Au1 Ga2 (P-3m1, No. 164); GGA-PBE; K<sub>0</sub>: 65 GPa
Li4Fe4PAs3 (Amm2); MACE-MPA-0 (machine-learned potential); K<sub>0</sub>: 69 GPa